At the r2SCAN level, B8 AlP shows a mean Bader basin volume (Al) of 5.4 Å³ and a mean Bader basin volume (P) of 26.6 Å³.